Calculated properties

hydroxylated monoclinic HfO2 (-111) facet with 2.3 terminal OH and 2.3 μ-OH groups per nm², surface Hf atom (bonded to 6 O, and to N of the adsorbate; 1.8 Å below the adsorbate-free surface's top heavy atom; one of 2 alike) beside the adsorbed product of the step O-Hf(C5H5)(NMe2)2* + O → O-Hf(C5H5)(NMe2)(NMeCH2)* + OH (earlier: HfCp(NMe2)3 binds at O-H and loses NMe2 as HNMe2), adsorbate coverage of 0.76 per nm² | r2SCAN on r2SCAN+rVV10 geometries (remark: the product may have lower forms) | net Bader charge of the hafnium atom in the ground state: 2.64 e | Hf Bader charge (core-hole state, incl. hole charge): 2.73 e | ground-state spin moment localized on Hf: 0.02 μB | Hf local magnetic moment (spin part, with core hole): 0.16 μB | spread of the Hf 4f7/2 initial-state shifts across like atoms (highest minus lowest): 0.14 eV
Ta2AlC (space group P63/mmc), Cd on Al's site | RPBE on r2SCAN geometries (remark: not checked against measurements) | solution energy of Cd relative to bulk Cd and bulk Al: 1.10 eV
MFM capacitor at V = 0 (film: Pca21 HfO2 (001), both electrodes: W (110)), 8 cation planes thick, bcc W strained to fit the film, abrupt single-domain model, polarization counted from cubic fluorite, with 1/2 N added for each outermost cation at its top interface | LDA on r2SCAN+rVV10 geometries (remark: not checked against measurements; such voltages were far off in lab checks, mostly with the wrong sign) | built-in voltage (Φ_Bn,top − Φ_Bn,bottom)/q at D = 0: -0.08 V
PtAl2 (space group Fm-3m), W_Al | r2SCAN meta-GGA (remark: not checked against measurements) | solution energy of W relative to bulk W and bulk Al: 2.74 eV
HfZrO4 (space group Pc), Al_Zr-La_Zr associate, polar orthorhombic phase, Hf and Zr in alternate (001) planes, charge -1, spin 1/2, about C1 symmetry, nucleus: Hf with 7 O at 2.05 to 2.30 Å, 2.14 Å from the atom with the most spin | HSE06 hybrid DFT (remark: this charge is never the stable one) | Voronoi spin population of the atom: 0.005 electrons | integrated p spin density inside the atomic PAW sphere: 0.001 electrons | d-projected spin magnetization within the atom's PAW sphere: 0.002 electrons
subsurface interstitial O under the Ir(100) surface, 1.7 O atoms/nm², most stable site up to 2.15 Å deep | BEEF-vdW on rescaled rev-vdW-DF2 geometries (remark: the same calculation in rev-vdW-DF2 missed its lab check on pure metals; the real surface reconstructs, unlike this one) | O absorption energy relative to H2O(g) − H2(g) (negative if exothermic): 3.74 eV | energy relative to adsorbed O: 3.20 eV
OH-terminated α-cristobalite SiO2(101) bearing 4.9 single Si–OH groups per square nanometer, C atom (in C4H10InO3; bonded to 3 H and C; one of 2 alike) of the adsorbed product of the step O-InEt2* + O3 → O-InEt(OOOEt)* (earlier: InEt3 binds at O-H and loses Et as C2H6), adsorbate coverage of 0.61 per nm² | r2SCAN ΔSCF on r2SCAN+rVV10 geometries (remark: not checked against measurements; the product may have lower forms) | core-level C 1s binding-energy shift (relative to C bonded to 3 H and C in gaseous InEt3): 0.06 eV | initial-state part of the C 1s shift (relative to C bonded to 3 H and C in gaseous InEt3): 0.66 eV | final-state (screening) part of the C 1s shift (relative to C bonded to 3 H and C in gaseous InEt3): -0.60 eV
V_O defect in amorphous In-Si-Zn oxide, In/Si/Zn = 3/1/2, site mean | DD-PBE0 + transition-state theory with r2SCAN prefactors (remark: a learned potential made the glass; not checked against measurements; in r2SCAN it would probably ionise first at most sites; a larger cell would probably lower r2SCAN's barrier at most sites) | log10(k/s⁻¹) for the lowest-barrier vacancy jump at 100 °C, q = 0: -9.5 | log10(k/s⁻¹) for the lowest-barrier vacancy jump at 250 °C, q = 0: -2.9 | log10(k/s⁻¹) for the lowest-barrier vacancy jump at 400 °C, q = 0: 0.8
reaction in water from reactants Si(NH2)(NHSiH3)3 and H3PO4 to products NH3 and Si(NHSiH3)3(OP(O)(OH)2), pure water as a continuum only, non-dissociated solutes at 1 mol/L | ωB97M-V/SMD//B3LYP-D4 (remark: checked against only a few measurements) | Gibbs free energy of reaction at 25 °C: -46.8 kJ/mol | reaction energy (electronic, no ZPE or thermal corrections): -61.5 kJ/mol
bare (0001) surface of hexagonal La2O3, etch step HF(g) → F (on 1 La) + H (on 1 O) (HF splitting its H-F bond, starting over La and O), 1.20 nm² surface cell | RPBE//r2SCAN+rVV10 (remark: not checked against measurements) | product energy minus the sum of the isolated reactant energies: -0.98 eV
BeSe (space group F-43m), [100] tensile deformation with full transverse and shear relaxation | r2SCAN meta-GGA (remark: past the first instability in r2SCAN) | true tensile stress at 45% strain: 36.2 GPa | true tensile stress at 47.5% strain: 36.5 GPa | true tensile stress at 50% strain: 36.7 GPa | true tensile stress at 52.5% strain: 36.6 GPa | true tensile stress at 55% strain: 36.4 GPa | true tensile stress at 57.5% strain: 35.9 GPa
vitreous GeSe, one H2O molecule, in the limiting constriction of one cell, whose centre lies 1.66 Å from the nearest atom of the undistorted network, shortest contact 2.19 Å for H···Se | r2SCAN+rVV10 (remark: a learned potential made the glass; a lower path may be missing) | site-to-site jump distance across the barrier: 3.7 Å | Δr_max of the glass atoms (initial to final state of the jump): 1.3 Å | barrier height of that single hop above the higher of its two minima, at coarser numerical settings: 0.26 eV | energy barrier for that single jump from its lower-energy side at coarser settings: 0.88 eV
Al2O3 on Si(001), Si dangling bond (backed by two Si and one O) with P in place of the Si (charge -2; 0.5 Å into the Si from the interface; nearest its centre are P at 0.0 Å, Si at 2.2 Å and Si at 2.2 Å) in a stack | PBEsol on HSE06 geometries (remark: atoms' shifts narrowly missed their lab check; one small model of the interface; includes a wider rearrangement of the stack; the defect has rebonded away from its first site) | initial-state O 1s core-level shift (CLS) in binding energy due to the defect for a single atom at 3.6 Å from its centre (higher in value of 2 inequivalent sites there): -0.50 eV | change in initial-state Si 2p binding energy caused by the defect at one atom 3.7 Å from its centre: -0.32 eV | change in initial-state Si 2p binding energy caused by the defect at one atom 3.8 Å from its centre: -0.46 eV | change in initial-state Al 2p binding energy caused by the defect at one atom 3.8 Å from its centre: -0.17 eV | defect-induced O 1s XPS binding energy shift in the initial-state approximation for the one atom of the lower-valued of 2 types located 3.9 Å from the center of the defect: -0.41 eV | initial-state O 1s core-level shift (CLS) in binding energy due to the defect for a single atom at 3.9 Å from its centre (higher in value of 2 inequivalent sites there): -0.28 eV
interstitial H near the interface of HfO2/SiO2 on Si(001), 2.8 Å into the amorphous SiO2 from interface 3, the second interface of SiO2 with HfO2, bonded to 1 O at charge +1, bonded to 1 Hf at charge -1 | HSE06 hybrid DFT (remark: one site in one model; shallow levels aren't counted) | charge state of lowest formation energy with E_F at the silicon valence band edge: 1 e | equilibrium defect charge for the Fermi level at E_C of Si: -1 e
reaction Ni(CH2CHCH2)(Cp)* → Ni(CH2CHCH2)* + (Cp)* on Ni/Si-terminated NiSi(111) precovered with 3.5 CH3 per nm², surface cell area 1.16 nm² | harmonic transition-state theory on RPBE//rev-vdW-DF2 (remark: the barrier may be far too high, as the path may not begin at the reactant's lowest pose; the layer rearranges into a higher form than its reference, and a lower one may exist; may be too fast, as any rise to the separated fragments isn't counted) | log10 of the reactive sticking coefficient at 300 °C, neglecting site blocking by the layer: -21.2
ligand-exchange pathway from WO(CH3)Cl3 + Al(CH3)3 to WO(CH3)2Cl2 + Al(CH3)2Cl in the gas phase | r2SCAN-D4 on a saddle from the learned potential OrbMol-v2 (remark: not checked against measurements; DFT didn't confirm this saddle) | saddle-point electronic energy relative to the reactant asymptote on the singlet PES (step 1 of 2): -33.9 kJ/mol
amorphous In-Ga-Zn oxide (In:Ga:Zn = 1:3:6), Zn atom (bonded to 4 O; 3.08 Å from the defect) at interstitial H (charge -1; as H on metal; nearest metals Zn at 1.7 Å, Zn at 1.7 Å, Zn at 3.1 Å, Zn at 3.1 Å and Zn at 3.3 Å) | r2SCAN meta-GGA (remark: not checked against measurements; a learned potential made the glass; usually not the lowest form at this charge; without the cell's charged background, about 0.2 eV higher per unit of positive charge; with the core hole its sign may differ) | ΔE_B(Zn 1s, initial state) with respect to the pristine-film Zn average: 0.01 eV | change in the atom's initial-state Zn 1s binding energy on introducing the defect: -0.08 eV
amorphous HfO2 film on amorphous InGa3Zn2O8, O atom (bonded to 1 Ga at 1.86 Å, 1 Hf at 2.08 Å and 1 In at 2.12 Å; 2.1 Å from the defect's centre; 1.8 Å into the amorphous InGa3Zn2O8 from the interface) at a Ga vacancy with added 3 H (charge +3; spin moment 1 μB; 2.4 Å into the amorphous InGa3Zn2O8 from the interface) in a stack | PBEsol ΔSCF on HSE06 geometries (remark: atoms' shifts narrowly missed their lab check; one small model of the interface; the mean of any spin-split line; includes a wider rearrangement of the stack; an unsure alignment; atoms move off their sites) | ΔBE(O 1s) vs. the interior mean of defect-free amorphous InGa3Zn2O8: 0.64 eV
Si (Fd-3m) with Se on 3.12% of the Si sites (1.5×10²¹ cm⁻³), periodic array of neutral dopants, at the undoped r2SCAN lattice, no spin-orbit coupling | r2SCAN meta-GGA (remark: not checked against measurements; its carriers are neither clearly free nor bound) | ΔE_VBM (doped minus undoped, host cores aligned): -0.189 eV | Bloch spectral weight of the VB edge: 93 % | proportion of the VBM wavefunction residing on Se: 3.8 %
wurtzite AlN, Au_i, charge state +1, free-carrier scattering neglected, directionally averaged | r2SCAN + T-matrix and Boltzmann transport (remark: this method missed its lab check on dopants that give free carriers; the defect's scattering is probably a little low; rough, as an atom is too loosely held to be harmonic) | defect concentration for a 10% reduction in lattice thermal conductivity at 300 K: 1.7e+18 per cm³ | defect concentration for a 50% reduction in lattice thermal conductivity at 300 K: 2.6e+19 per cm³
uncovered monoclinic ZrO2 (001), etch step PF3(g) → F (on 2 Zr) + PF2 (on 1 O and 1 Zr), with the surface's Zr-O parted (PF3 breaking its P-F bond), 1.07 nm² surface cell | r2SCAN+rVV10 (remark: not checked against measurements; the surface is metastable, as it has a lower form) | activation energy from the adsorbed state: 0.04 eV | relative energy of the transition state, with the separated reactants as zero: -0.78 eV | reverse barrier: 2.38 eV | overall energy barrier (largest energy rise from any state to any later state): 0.04 eV
decomposition of Si2H6* to SiH3SiH2* + H* on Co/Si-terminated CoSi(100) preloaded with 1.9 (Cp)/nm², surface cell area 1.56 nm² | r2SCAN+rVV10//rev-vdW-DF2 (remark: the same calculation in rev-vdW-DF2 missed its lab check on clean surfaces' barriers; the slab's lower magnetic state isn't used; the clean surface's value is doubtful; the clean surface's cell may differ in width) | TS energy shift, covered minus clean surface, gas-referenced: -0.06 eV
Ta2N (space group P-3m1), isolated 0.7 nm thick (01-11) slab, 9-atomic-layer slab, Ta-terminated on both sides, unrelaxed spacing of 0.18 Å to the subsurface N layer | PBEsol + non-self-consistent spin-orbit coupling on rescaled r2SCAN geometries | electronic density of states at the Fermi energy, N(E_F): 0.410 states/(eV atom)
amorphous In-Zn oxide (In:Zn = 1:1), In atom (bonded to 5 O; 3.28 Å from the defect) at interstitial H (charge +1; as a hydroxyl; nearest metals Zn at 2.3 Å, Zn at 2.3 Å, Zn at 2.6 Å, Zn at 2.9 Å and In at 3.0 Å) | r2SCAN meta-GGA (remark: not checked against measurements; a learned potential made the glass; without the cell's charged background, about 0.2 eV higher per unit of positive charge; with the core hole its sign may differ) | ΔE_B(In 1s, initial state) with respect to the pristine-film In average: -0.01 eV | change in the atom's initial-state In 1s binding energy on introducing the defect: 0.01 eV
amorphous In-Ga-Zn-O (In:Ga:Zn = 3:1:2), Zn atom (bonded to 6 O; 3.64 Å from the defect) at an O vacancy holding one H (charge +1; as H on metal; the missing O was bonded to 1 In and 2 Zn; nearest metals Zn at 1.9 Å, Zn at 2.0 Å, In at 2.1 Å, In at 3.3 Å and Ga at 3.4 Å) | LAK on r2SCAN geometries (remark: such values missed their lab check; a learned potential made the glass) | C_Q(⁶⁷Zn): 14.0 MHz
gaseous Pt(C2Me2)(CO)2, name: (2-butyne)dicarbonylplatinum | binary-encounter-Bethe (BEB) theory on Hartree-Fock orbitals with an ωB97M-V threshold (remark: not checked against measurements) | k_iz (Maxwellian, T_e = 2 eV): 6.1e-16 m³/s | k_iz (Maxwellian, T_e = 3 eV): 4.3e-15 m³/s | k_iz (Maxwellian, T_e = 5 eV): 2.6e-14 m³/s | k_iz (Maxwellian, T_e = 10 eV): 1.3e-13 m³/s
reaction Ru(C2H5)Cp(CO)2* → Ru(C2H5)(CO)2* + (Cp)* on Ru(10-15) precovered with 8.9 CO per nm², surface cell area 1.69 nm² | harmonic transition-state theory on r2SCAN+rVV10//rev-vdW-DF2 (remark: the same calculation in rev-vdW-DF2 missed its lab check on clean surfaces' barriers; the barrier may be far too high, as the path may not begin at the reactant's lowest pose; DFT didn't follow the whole path; may be too fast, as any rise to the separated fragments isn't counted) | log10 of the forward rate constant in s⁻¹ at 200 °C: 3.2 | log10 of the forward rate constant in s⁻¹ at 300 °C: 4.9 | log10 of the forward rate constant in s⁻¹ at 400 °C: 6.2
reactant complex of the gas-phase ligand exchange Sc(Me-amd)Cp2 + BH3 → ScHCp2 + BH2N(C(CH3)(NCH3))(CH3), singlet; Me-amd: N,N'-dimethylacetamidinate | ωB97X-D3(BJ) | entropy change from the isolated reactants at 298 K and 1 bar: -190.7 J/(mol K) | total Hirshfeld charge of the reactant 1 fragment: 0.40 e
O(2×1)/W(110) with threefold-hollow adsorption at θ_O = 0.5, N atom (in C2H6N; bonded to 2 C, and to 2 W of the surface) of the adsorbed product of the step Ti(NMe2)4 → Ti(NMe2)3* + NMe2*, adsorbate coverage of 0.88 per nm² | RPBE ΔSCF on r2SCAN+rVV10 geometries (remark: not checked against measurements; the product may have lower forms) | N 1s binding energy shift with respect to N bound to 2 C and one Ti in gas-phase TDMAT (work function of the adsorbate-free surface added): 0.67 eV
gaseous V(SiH3)3⁻, quartet, rearranged, anion of: tris(silyl)vanadium | ωB97X-D3(BJ) | vibrational zero-point energy: 1.891 eV
reaction Ti(N(CH3)2)2(HCl)N* → Ti(N(CH3)2)2N* + HCl* on N/Ti-terminated TiN(100) | harmonic transition-state theory on RPBE//rev-vdW-DF2 (remark: only an estimate, as no saddle converged; a reactant or product has no intact minimum) | log10 of the forward rate constant in s⁻¹ at 200 °C: 5.7 | log10 of the forward rate constant in s⁻¹ at 300 °C: 6.7 | log10 of the forward rate constant in s⁻¹ at 400 °C: 7.4
gaseous MnCp(CO)2(NCMe), name: (acetonitrile)dicarbonyl(cyclopentadienyl)manganese | PBE0-D3(BJ)//ωB97X-D3(BJ) (remark: not checked against measurements; the double hybrid and the other functionals disagree) | adiabatic IE: 6.14 eV